crystal, space group, case, theory, remark, result
Heusler LiPd2Ge, Fm-3m, "(110) surface, 6.4 Å film", DFT-LDA, doubtful: it includes the strain energy of another functional's geometry, surface energy per unit area 1.14 J/m²
rhombohedral AuCu3OS, R3m, "(11-20) facet, 6.6 Å slab", HSE, -, calculated Eg^dir 2.237 eV